First-principles data

1T-hafnium(IV) selenide in P3̄m1, 2D sheet, layer number N = 1 by LDA => valence band maximum below the vacuum level 5.62 eV